Q: What does SevenNet-0 (machine-learned potential) give for Cu3GaIn2Se6 (space group P-4m2)?
A: The formation enthalpy is -0.46 eV per atom.

Q: What does AM05 give for Mo (space group Im-3m)?
A: The DOS near EF (about ±0.2 eV) is 0.615 states/eV per atom and the ⟨vF⟩ is 7.942 10⁵ m/s.

Q: What does PET-OMAD-S (machine-learned potential) give for O2Si (space group R32)?
A: The lowest zone-centre optic mode frequency (negative when imaginary) is 49.84 cm-1.

Q: What does PBE+rVV10L give for MoSTe (space group P3m1)?
A: The DOS near EF (about ±0.4 eV) is 0.120 states/eV per atom.

Q: What does r²SCAN+rVV10 give for ordered W0.25Mo0.75Se0.5Te1.5 (space group P3m1) (+2.4% biaxial strain in the (0001) plane, other dimensions held)?
A: The E_strain is 14.77 meV atom⁻¹ and the ⟨σ∥⟩ (tension positive) is 3.860 GPa.

Q: What does PBE give for CaBeS4 (space group P21/c)?
A: The formation enthalpy is -0.79 eV per atom.

Q: What does PBE give for Hf3ZrN2 (space group Amm2) (-3% biaxial strain in the (001) plane, other dimensions held)?
A: The mean nearest-neighbour (NN) spacing is 2.191 Å, the minimum distance from Hf to its nearest neighbors is 2.166 Å and the longest Hf–X distance (X = first-shell neighbor) is 2.227 Å.

Q: What does EAM (force field) give for CoFe2Pt (space group Pmm2) (+1.6% biaxial strain in the (001) plane, other dimensions held) (remark: doubtful: it relaxed to a cell whose proportions differ from the given one's by over 8%)?
A: The E_strain is 8.662 meV atom⁻¹ and the ⟨σ∥⟩ (tension positive) is 7.087 GPa.

Q: What does PBE give for B2GeO6Pb (space group R-3)?
A: The formation enthalpy is -1.95 eV per atom.

Q: What does PET-OMAD-S (machine-learned potential) give for ordered In0.2Ga0.8N (space group R3m)?
A: The volume is 12.2 Å^3/atom.

Task: estimate the LDA result for zincblende GaN.
Answer: computed smallest direct gap 1.816 eV
Experimentally, it has a band gap of 3.27 eV (sphalerite).

Task: estimate the PBEsol result for ZrSn3O8 (space group P2) (on the lattice of Sn3GeO8).
Answer: mean nearest-neighbour (NN) spacing 1.995 Å and average Zr-site bond length (6 nearest neighbors) 2.064 Å